Calculations on PdPt2Sb2 (R-3m, no. 166) with MS1 yield a density of states within about 0.4 eV of the Fermi level of 0.372 states/eV per atom.

Calculations on a Ga-for-Cr substitution in Cu2CoCrO4 (C2/m, no. 12) (substituted fraction x = 1/4) with DFT-PBEsol yield a substitution energy of 0.5 eV.

Calculations on the CoVO4(001) surface (C2/m, no. 12) (5.9 Å thick film) with PBEsol+U yield a magnetic moment of 0.5 μB/atom.

Calculations on WRh3 (P63/mmc) with DFT (LDA) yield a density of states within about 0.4 eV of the Fermi level of 0.709 states/eV per atom.

With DFT-PBEsol, we obtain for Mg2HfZn3 (P4/mmm, no. 123) a lowest optical phonon at the zone centre (negative if imaginary) of 86.16 cm⁻¹.

Calculations on an Ag-for-Pt substitution (6-fold site) in RbPt2S3 (R-3m, no. 166) (substituted fraction x = 1/8) with DFT-r2SCAN (remark: doubtful: it includes the strain energy of another functional's geometry) yield a substitution energy of 2.3 eV.

With mBEEF, we obtain for the (100) surface of HfCoSi (I4/mmm) (9.2 Å film) a density of states within about 0.2 eV of the Fermi level of 0.691 states/eV per atom.

Calculations on a Si-for-Sb substitution (site 1 of 2) in FrRbSb3 (Fmmm, no. 69) (substituted fraction x = 1/18) with DFT-PBEsol (remark: doubtful: the moment doesn't fit the electron count, so bands are partly filled on this k-mesh) yield a calculated gap between filled and empty levels of 0.000 eV.

With r²SCAN+SOC, we obtain for a neutral Ga vacancy in GaAl3N2As2 (Pm) (32-atom cell) a density of states within about 0.4 eV of the Fermi level of 0.213 states/eV per atom.

Calculations on a nanosheet of CaSb2F12 (P-1, no. 2) (N = 2 layers) with HISS+SOC yield an ionization potential of 13.5 eV.

Calculations on the hexagonal yttrium oxide(10-11) surface (P-3m1, no. 164) (5.5 Å thick film) with DFT-HSE06 yield a mean distance to the nearest neighbour of 2.127 Å, a distance between the film's outermost nuclei of 4.157 Å and a shortest distance between two atoms of 2.048 Å.

Calculations on a neutral Ag vacancy (site 3 of 3) in NiAg3In6 (P3m1) (30-atom cell) with DFT-r2SCAN yield a density of states within about 0.4 eV of the Fermi level of 0.340 states/eV per atom.

With r²SCAN+SOC, we obtain for BaSrZnAl (R3m, no. 160) a density of states within about 0.4 eV of the Fermi level of 0.889 states/eV per atom.

With MS1, we obtain for Mg6SeS5 (Pm, no. 6) a hole mass (harmonic mean over directions) of 0.905 m_e and an energy of mixing from MgSe and MgS in the R3m structure of 5.217 meV/atom.

With DFT-PBEsol, we obtain for Ru3Pt2Ag (Cm) a formation energy of 0.2 eV/atom.

Calculations on the CaNiO3(100) surface (I4/mcm, no. 140) (10.1 Å thick film) with DFT-HSE06 (remark: doubtful) yield a density of states within about 0.2 eV of the Fermi level of 0.097 states/eV per atom.

With PET-OMat-S (machine-learned potential), we obtain for a neutral Ga vacancy (site 2 of 2) in Ga2B3N5 (Cm, no. 8) (30-atom supercell, referenced to the pure elements) a formation energy of 4.7 eV.

With DFT-HSE06, we obtain for the Mn2IrN(11-20) surface (P-6m2, no. 187) (6.6 Å thick film) a calculated band gap of 0.0 eV.

Calculations on Br substituting for F in a sheet of TiF (1 in 18) with DFT-r2SCAN yield a density of states within about 0.4 eV of the Fermi level of 0.421 states/eV per atom.

Calculations on a neutral O vacancy (site 3 of 3) in double perovskite LiLa2MoO6 (40-site supercell) with vdW-DF2 yield a net spin moment of the cell of 6 μB and a largest spin moment on one atom of 1.592 μB.

Calculations on LaPtGe3 (P2/m, no. 10) with MACE-MPA-0 (machine-learned potential) yield a formation energy of -0.7 eV/atom.

Calculations on MgTiZn (P4/nmm, no. 129) with DFT-r2SCAN yield a lattice constant a of 3.183 Å and a lattice constant c of 10.36 Å.

With TM, we obtain for Sb substituting for P in Y2VPO8 (I-4m2) (1 in 4) (remark: doubtful: it includes the strain energy of another functional's geometry) a substitution energy of 4.6 eV.

Calculations on Au3GeSb (P-1, no. 2) with DFT-PBEsol yield a lowest optical phonon at the zone centre (negative if imaginary) of 20.13 cm⁻¹.